Rb3Tl3CdBr8 [R-3m]
functional: r2SCAN+rVV10
m*_DOS (electrons): 0.88 m₀
Nc at 300 K: 2.1e+19 cm^-3
energy of the next conduction band above the lowest one: 0.45 eV
effective mass (holes): 1.8 m₀
hole DOS effective mass: 5.6 m₀
valence-band effective DOS at 300 K: 3.3e+20 cm^-3

AgSiF5 [C2/c]
functional: r2SCAN
m*_DOS (electrons): 0.64 m₀
Nc at 300 K: 1.3e+19 cm^-3
energy of the next conduction band above the lowest one: 2.82 eV
hole DOS effective mass: 32 m₀
valence-band effective DOS at 300 K: 4.6e+21 cm^-3
energy separation between the two highest valence bands: 0.00 eV